Simulation summary

The reaction [C6H5FN]* + HfCl4 → Cl* + [C6H5FN]HfCl3 at a full inhibitor layer of FC6H4NH2 (bound by FC6H4NH2 + OH* → C6H5NF* + H2O; 3.3 per nm²) on amorphous HfO$_{2}$ with 6.7 OH/nm² (1.19 nm² cell) was studied in optB88-vdW//r²SCAN+rVV10 (remark: not checked against measurements; in the adsorbed product the ligand only bridges to the surface; one patch of a glass that a learned potential made), where its ΔE$_{r}$ for forming the adsorbed products from the non-interacting reactants equals -0.59 eV.
Within HSE06-D3(BJ)//r²SCAN+rVV10, the reaction CoCp(CO)2 → Co(C5H5)(CO)* + CO (CoCp(CO)2 = dicarbonyl(cyclopentadienyl)cobalt) at a full inhibitor layer of (dimethylamino)trimethylsilane (bound by SiMe3(NMe2) + H* → SiC3H9* + C2H7N; 2.8 per nm²), less one molecule per cell, on amorphous SiO$_{2}$ with 4.1 OH/nm² (1.45 nm² cell) (remark: not checked against measurements; one patch of a glass that a learned potential made; the slab has a lower form) is found to have a ΔE$_{r}$ for forming the adsorbed products from the non-interacting reactants of 1.23 eV and a reaction energy including product desorption, relative to the separated reactants of 1.24 eV.
The reaction Ru(CO)3(dmbd·H)* + H2 → Ru(CO)2(dmbd·H)(H2)* + CO on TiN(111), with a full layer of O in the places of the next N, and H on one O in three, carrying the product of O-H* + Ru(dmbd)(CO)3 → O-Ru(CO)3(dmbd·H)* (0.93 nm² cell) was studied in rev-vdW-DF2//r²SCAN+rVV10 (remark: not checked against measurements; a structure isn't fully relaxed), where its ΔE$_{r}$ for forming the adsorbed products from the non-interacting reactants equals 0.37 eV and its desorption energy of the gaseous by-product equals 0.30 eV.